## Pb3Sn3S2Se4 (space group P-3m1), (10-10) surface, 10.9 Å film
HISS results
computed lowest direct band-gap energy E_dir: 0.963 eV

## Rb2MgCdF6 (space group Fm-3m)
HSE results
computed lowest direct band-gap energy E_dir: 7.287 eV

## MgSiPAs(010) surface (space group Cc), 12.4 Å slab
GGA-PBEsol results
computed lowest direct band-gap energy E_dir: 0.999 eV

## K2Cd3SnP4(010) surface (space group Cm), 8.6 Å slab
HSE results
computed lowest direct band-gap energy E_dir: 1.150 eV

## Cs2PtHgBr6(100) surface (space group I4/mmm), 15.6 Å slab
HSE results
computed lowest direct band-gap energy E_dir: 2.108 eV

## KCl2(010) surface (space group C2/m), 10.8 Å slab
r²SCAN results
computed lowest direct band-gap energy E_dir: 1.861 eV

## InSb3S2Te4 (space group P1), atomically thin sheet, 2-layer
HSE06+D3(BJ) results
computed lowest direct band-gap energy E_dir: 1.052 eV
harmonic mean of the directional hole effective masses: 0.252 mₑ

## Ga5PAs3Sb (space group Cm)
r²SCAN results
computed lowest direct band-gap energy E_dir: 0.794 eV

## Cs2Li3At5 (space group C2/m)
HSE results
computed lowest direct band-gap energy E_dir: 3.712 eV

## Pb3CdS2Se2 (space group R-3m)
N12 results
computed lowest direct band-gap energy E_dir: 0.710 eV

## AuCoS2(010) surface (space group P2/c), 16.6 Å slab
HSEsol results
computed lowest direct band-gap energy E_dir: 0.682 eV

## Na2PdSe2 (space group Cmc21)
HISS results
computed lowest direct band-gap energy E_dir: 2.618 eV